[ωB97X-D3(BJ)] the reactant complex of the gas-phase protolysis Nb(NH2)Cl4 + NH3 → Nb(NH2)2Cl3 + HCl, singlet: Nb–Cl distance (bond broken in the reaction) = 2.35 Å, niobium-chlorine bond order from Mayer analysis for the bond that the reaction breaks = 1.04, H–N distance (bond broken in the reaction) = 1.02 Å, hydrogen-nitrogen bond order from Mayer analysis for the bond that the reaction breaks = 0.96, Nb-N bond distance (bond that forms during the reaction) = 2.37 Å, Nb-N MBO (bond formed on reaction) = 0.41
[ωB97X-D3(BJ)] the reactant complex of the gas-phase protolysis NbCl5 + CH3SH → Nb(CH3S)Cl4 + HCl, singlet: Nb–Cl distance (bond broken in the reaction) = 2.32 Å, niobium-chlorine bond order from Mayer analysis for the bond that the reaction breaks = 1.08, H–S distance (bond broken in the reaction) = 1.34 Å, hydrogen-sulfur bond order from Mayer analysis for the bond that the reaction breaks = 0.94, Nb-S bond distance (bond that forms during the reaction) = 2.70 Å, Nb-S MBO (bond formed on reaction) = 0.54